Within WC, La$_2$Cu$_3$ZnAl$_4$ (P$\bar{4}$m2) is found to have an electronic density of states near the Fermi level (within about 0.4 eV) of 0.597 states/eV per atom.